Formula & Symmetry & System & Functional & Remark & Result \\
\hline
aqueous [Ta(C3H4O3)(OH)3(H2O)] & - & distorted octahedral, singlet, ligand bound by 1 alcohol O and 1 carboxyl O; ligand, in any protonation state: L-lactate & ωB97M-V/SMD//B3LYP-D4 with no outer waters & - & partial charge on Ta from IAO population analysis 1.99 e; intrinsic atomic orbital charge on the L-lactate ligand -1.05 e; mean q_IAO per OH ligand -0.37 e; IAO-derived charge of the aquo ligand 0.18 e; q_IAO(most positive H) 0.442 e \\
Sc atom adsorbed on the mixed Sc–Si termination of CrB-type ScSi(010) & - & bulk-truncated surface, most stable termination & DFT (PBEsol) & the same calculation in r2SCAN missed its lab check on pure metals' adatoms; uses lower magnetic states in which it wasn't relaxed & Em∥, migration barrier in the [001] direction 0.28 eV; ΔEf + ΔEm for diffusive transport along [001], stoichiometric crystal at 300 °C 3.15 eV; migration energy perpendicular to [001] 0.59 eV; Arrhenius activation energy for diffusion (formation + migration) at right angles to [001], stoichiometric material at 300 °C 3.45 eV \\
clean AlAs (110) facet & - & reaction Si (adatom) + Al (top layer) → Si (top layer) + Al (adatom) (incorporation of an adatom), periodic surface cell, 1.36 nm² & ωB97M-V//r²SCAN+rVV10 & not checked against measurements & incorporation energy (negative if favourable) 0.13 eV \\
an extra F atom in amorphous Ta4N5 & - & mean over cells, without zero-point energy & DFT (r2SCAN) & not checked against measurements; a most stable site has a host atom moved to another place, and a lower one may have been missed; an unconverged hop may be higher; for H in metallic glasses such barriers are mostly above the measured ones; a learned potential made the glass & energy barrier to diffusion E_diff 3.09 eV \\
alpha-Zr & P63/mmc & - & RPBE + Boltzmann transport with electron-phonon scattering & the same calculation in r2SCAN missed its lab check on Hall coefficients for a constant mean free path & ordinary RH (B ∥ a, B → 0, 295 K) -1.71 ×10⁻¹⁰ m³/C; initial slope dρ_H/dB of the ordinary Hall resistivity at 295 K for B ∥ c (negative if electron-like) 3.48 ×10⁻¹⁰ m³/C; ordinary Hall coefficient R0 in the weak-field limit at 295 K, averaged over directions (negative for electron-like carriers) 0.018 ×10⁻¹⁰ m³/C \\
the gas-phase reaction AlI → Al + I & - & - & a collision-limit estimate on r²SCAN-D4//PBE0-D3(BJ) & not checked against measurements & log10 of an upper bound on the high-pressure rate constant in s⁻¹ at 200 °C -23.9; log10 of an upper bound on the high-pressure rate constant in s⁻¹ at 300 °C -17.1; log10 of an upper bound on the high-pressure rate constant in s⁻¹ at 400 °C -12.3 \\
Re substituting for Mo at the Σ9 (114)[1-10] symmetric tilt grain boundary in bcc Mo & - & one Re atom per 0.21 nm² of boundary, pulled along its normal at 0 K with the lateral lattice held, 36-site bicrystal 4.5 Å across at its narrowest with boundaries 14 Å apart & RPBE & not checked against measurements & change in ideal tensile strength relative to the clean grain boundary 16.5 % \\
a-Al2O3 with an OH site density of 7.2 sites/nm² & - & reaction [C2H2N3]* + Mo(CO)6 → [C2H2N3]Mo(CO)5* + CO at a full inhibitor layer of 1,2,4-triazole (bound by triazole + OH* → C2H2N3* + H2O; 2.7 per nm²), lateral cell area 1.11 nm², under 10 Pa of gas & transition-state theory on HSE06-D3(BJ)//r²SCAN+rVV10 & not checked against measurements; an unconfirmed saddle; one patch of a glass that a learned potential made; the slab has a lower form; with estimated vibrations & log10(net TOF / s⁻¹) at 150 °C, without competing reactions -11.5; log10(net TOF / s⁻¹) at 250 °C, without competing reactions -9.3; log10(net TOF / s⁻¹) at 350 °C, without competing reactions -7.7 \\
the gas-phase dissociative electron attachment e⁻ + SnEt2Cl → SnEt2 + Cl⁻ & - & - & ωB97M-V//ωB97X-D3(BJ) & not checked against measurements & 0 K thermochemical threshold energy -0.49 eV \\
amorphous InGaZnO4 (cooled at 3 K/ps) & - & O atom (neighbours Ga at 1.81 Å (which has 4 O), Zn at 1.98 Å (4 O), In at 2.10 Å (5 O); 3.25 Å from the defect) at an O vacancy (charge +1; the missing O was bonded to 2 In and 1 Ga; nearest metals Ga at 1.7 Å, In at 1.9 Å, In at 2.4 Å, Zn at 3.2 Å and Zn at 3.3 Å) & LAK on r²SCAN geometries & not checked against measurements; a learned potential made the glass; this form is never the stable one in HSE06 & Fermi contact coupling A_iso of ¹⁷O -41.5 MHz; ¹⁷O hyperfine coupling Axx (smallest-magnitude principal value) -30.5 MHz; intermediate-magnitude principal value of the ¹⁷O hyperfine tensor -30.6 MHz; ¹⁷O HFC tensor principal value of greatest magnitude -63.4 MHz \\
ordered Hf0.5Zr0.5O2 & Pc, monoclinic & H_i–Ga_Hf complex, polar orthorhombic phase, Hf and Zr in alternate (001) planes, charge 0, C1 symmetry, local vibrational mode: the 2nd highest of 2, a bend or wag of H across its bond to O & DFT (r2SCAN) & - & ω_harm 1102 cm⁻¹; harmonic frequency with the defect's H replaced by D 803 cm⁻¹; harmonic LVM frequency with one ¹⁶O located 0.98 Å from the defect H replaced by ¹⁸O 1101 cm⁻¹ \\
amorphous Ga2O3 & - & O atom (bonded to 3 Ga; 3.04 Å from the defect) at interstitial H (charge +1; as a hydroxyl; nearest metals Ga at 2.3 Å, Ga at 2.6 Å, Ga at 2.7 Å, Ga at 2.8 Å and Ga at 2.9 Å) & DFT (r2SCAN) & not checked against measurements; a learned potential made the glass; includes a lasting rearrangement of the glass; without the cell's charged background, about 0.2 eV higher per unit of positive charge; with the core hole its sign may differ & O 1s binding energy shift in the initial-state approximation, relative to the O mean in the pristine film 0.07 eV; change in the atom's initial-state O 1s binding energy on introducing the defect 0.04 eV \\
aqueous-phase ligand exchange equilibrium [Bi(H2O)8]³⁺ + NH2OH ⇄ [Bi(NH2OH)(H2O)7]³⁺ + H2O & - & ligand, in any protonation state: hydroxylamine & ωB97M-V/C-PCM//B3LYP-D4 with no outer waters & the same calculation in ωB97M-V/SMD missed its lab check & base-10 logarithm of the binding constant K at 25 °C 4.5 \\
CH2C(O)O + O → CHC(O)O + OH reaction with all species adsorbed on Ru(10-15) & - & - & r²SCAN+rVV10//rev-vdW-DF2 & not checked against measurements & ΔE of reaction with adsorbates at infinite separation 0.28 eV \\
diamond cubic silicon & Fd-3m, cubic & C_i, q = +1, spin S = 1/2 & hybrid DFT (HSE06) & from a small supercell, whose images affect the defect strongly & minimum carbon–silicon separation r_min 1.76 angstrom; k_stretch(C–Si) for the nearest Si 21.4 eV/Å²; C–Si distance (2nd to 3rd nearest Si atoms) 1.85 angstrom; radial force constant kr between C and each of the 2nd to 3rd closest neighbouring Si atoms 12.9 eV/Å² \\
ZrSi2(021) slab with one Ge atom substituted at the Zr site 1.1 Å below its Si-terminated surface & - & axes c < a < b, Ge relaxes off the site & RPBE on rescaled rev-vdW-DF2 geometries & the same calculation in rev-vdW-DF2 missed its lab check on pure metals; metastable, as a structure with a displaced host atom lies lower & Ge-for-Zr substitution energy vs. solid germanium and zirconium 3.32 eV \\
Si dangling bond back-bonded to three Si atoms near the HfSiO4/Si(001) interface & - & 0.6 Å into the Si from interface 1, the upper (001) face of Si against HfSiO4, total charge 0, reaction: Si• + HF → Si-F + H & DFT (r2SCAN) & one path at one site in one model; the released atom ends up bonded, not free; more than one step, with one saddle converged; not checked against measurements & ETS relative to neutral DB + HF(g) 0.72 eV \\
a shorted capacitor of polar (Pca21) Hf0.5Zr0.5O2 (001) between Ti-ended TiN(111) electrodes & - & 8 cation planes thick, ordered alloy, rock-salt TiN strained to fit the film, abrupt single-domain model, polarization counted from cubic fluorite, with 1/2 N added for each outermost cation at its top interface, polarized toward the top interface, at the interface that the polarization points away from & r²SCAN+rVV10 & not checked against measurements & distance between the film's outermost cation plane and the first electrode plane 2.77 angstrom; buckling of the first electrode layer 0.16 angstrom; Bader charge summed over the near half of the electrode, per interface area 6.07 e/nm²; mean Bader charge on the outermost oxygen atoms of the film -1.40 e; signed distance from the film's outermost cation plane to its outermost oxygen atom (outward positive) 1.65 angstrom \\
4H-SiC(0001), with one OH on each top Si atom & - & reaction Mo(CO)6 → Mo(CO)5* + CO, 0.98 nm² cell & HSE06-D3(BJ)//r²SCAN+rVV10 & r2SCAN+rVV10 missed its lab check on barriers; on the hexagonally stacked one of this polytype's two terraces & barrier height measured from the adsorbed state 1.44 eV; apparent activation energy relative to the separated reactants 0.99 eV \\
crystalline InGaZnO4 (R3m) at a substitutional Ti doping level of 1.4×10²¹/cm³ (Zn-site fraction 11.1%) & - & periodically doped crystal, Ga and Zn segregated by layer, neutral dopants, cell held at the pristine r2SCAN size and shape, no spin-orbit interaction & TASK on r²SCAN geometries & not checked against measurements & mag. moment/dopant 0.97 μB; μ(Ti) 0.93 μB; moment carried by the atoms neighbouring titanium -0.12 μB \\
rutile modification of TiO2 & - & (101) film strained by 50% of its lattice mismatch with SnO2, P1 phase & DFT-LDA & not checked against measurements; its symmetry isn't settled & strain energy referenced to the fully relaxed, stress-free cell 39.4 meV per formula unit; avg. in-plane stress (tensile +, compressive −) 8.0 GPa; basal-parameter misfit strain imposed on the film plane (+ tensile, − compressive) 1.90 %; εin-plane imposed through lattice constant c (tensile strain positive) 4.67 % \\
a-InGaZnO (In:Ga:Zn = 1:1:2) & - & H atom (neighbours Zn at 1.68 Å (which has 3 O), In at 1.97 Å (4 O); nearest O at 2.50 and 2.56 Å) at interstitial H (charge -1; as H on metal; nearest metals Zn at 1.7 Å, In at 2.0 Å, Zn at 2.5 Å, Ga at 3.1 Å and Zn at 3.1 Å) & LAK on r²SCAN geometries & such values missed their lab check, which had only other elements; a learned potential made the glass; usually not the lowest form at this charge; the sign means little, as η is near 1 & ²H C_Q 0.039 MHz; ηQ 0.94 \\
a-InGaZnO (In:Ga:Zn = 5:1:6) & - & Zn atom (bonded to 5 O; 3.20 Å from the defect) at interstitial H (charge -1; as H on metal; nearest metals In at 1.8 Å, Zn at 2.2 Å, Zn at 2.5 Å, Zn at 3.2 Å and In at 3.3 Å) & HSE06 on r²SCAN geometries & such values missed their lab check; a learned potential made the glass; usually not the lowest form at this charge & C_Q(⁶⁷Zn) -22.6 MHz \\
near-interfacial nitrogen vacancy in the Si3N4/Si(111) system & - & 3.6 Å from interface 2 on the amorphous Si3N4 side, bonded to 3 Si atoms, EF at the valence-band top of Si, relative to molecular N2 & hybrid DFT (HSE06) & one site in one model; includes a wider rearrangement of the stack; its rebonding leaves an atom further out short of a bond; not converged with the cell's size; not checked against measurements & formation energy (q = +1) 1.29 eV \\
gas-phase dissociation Nb(NtBu)(NEt2)3⁺ → Nb(NtBu)(NEt2)2 + NEt2⁺ (rearranged) & - & - & ωB97M-V//ωB97X-D3(BJ) & not checked against measurements & dissociation energy D_0 1.93 eV \\
an O vacancy in amorphous In2O3 & - & 180-atom sample no. 6 & r²SCAN + transition-state theory & a learned potential made the glass; not checked against measurements; corrected for the glass's own relaxation & activation energy of the defect diffusion coefficient, charge +2, 100–400 °C 1.01 eV; base-10 logarithm of the diffusivity prefactor D0 in cm²/s in the +2 charge state, 100–400 °C -1.2 \\
RhCl(PF3)2 adsorbate on Rh(111) & - & - & optB88-vdW//rev-vdW-DF2 & the same calculation in rev-vdW-DF2 missed its lab check on binding energies & ΔG_ads (harmonic approximation, 200 °C, 10 Pa) -1.95 eV; ΔG_ads (harmonic approximation, 300 °C, 10 Pa) -1.66 eV; ΔG_ads (harmonic approximation, 400 °C, 10 Pa) -1.38 eV \\
amorphous In-Zn-O with In:Zn = 1:5 & - & Zn atom (bonded to 4 O; 3.71 Å from the defect) at an O vacancy (charge 0; the missing O was bonded to 4 Zn; nearest metals Zn at 1.7 Å, Zn at 1.9 Å, Zn at 2.1 Å, Zn at 2.8 Å and Zn at 2.9 Å) & HSE06 on r²SCAN geometries & such values missed their lab check; a learned potential made the glass; it may ionize in a larger cell; the sign means little, as η is near 1 & C_Q(⁶⁷Zn) -11.2 MHz \\
atomic Cl adsorbed on Si-terminated NiSi2(111) precovered with 3.3 (EtCp) per nm² & - & 1.54 nm² cell & rev-vdW-DF2 & the layer rearranges into a lower form than its reference; the search may have missed a lower arrangement of the layer & Bader charge on the adsorbate (net) -0.73 e; ΔΦ_ads 0.10 eV; highest-frequency harmonic mode of the adsorbate 288 cm⁻¹ \\
non-crystalline MgAl2O4 & - & reaction Al-O + H2O → Al-OH + H-O of one molecule with one Al-O bond, one scissile bond (1.84 Å, chosen for a low TS), attacked Al center bound to 5 O, leaving-group O to 2 Al and 1 Mg at 94° and 141° to the scissile bond & PBE0-D3(BJ) on r²SCAN+rVV10 geometries & a learned potential made the glass & computed supercell bandgap at the Γ point prior to insertion of the molecule 6.06 eV; computed supercell band gap at Γ with the unreacted molecule nearby 5.91 eV; computed zone-center band gap of the reacted supercell 5.85 eV \\
m-hafnia & - & Si_Hf & DFT (r2SCAN) & - & nearest-neighbour Si–O distance, charge state +4 1.69 angstrom; magnitude of the Si displacement from its lattice site for defect charge +4 0.57 angstrom; nearest-neighbour Si–O distance, charge state +3 1.71 angstrom; magnitude of the Si displacement from its lattice site for defect charge +3 0.47 angstrom; nearest-neighbour Si–O distance, charge state +2 1.66 angstrom; magnitude of the Si displacement from its lattice site for defect charge +2 0.63 angstrom \\
cobalt disilicide & Fm-3m, cubic & freestanding NW (wire axis ∥ [100], D = 0.85 nm), longitudinal transport at 300 K, one 24-atom Co8Si16 unit per period & RPBE on rescaled r²SCAN geometries & not checked against measurements; functionals differ widely on its moments & ballistic Landauer conductance at μ − EF = -0.2 eV 3.65 G₀; ballistic Landauer conductance at μ − EF = -0.1 eV 2.54 G₀; ballistic Landauer conductance at μ − EF = +0.1 eV 2.53 G₀; ballistic Landauer conductance at μ − EF = +0.2 eV 3.90 G₀ \\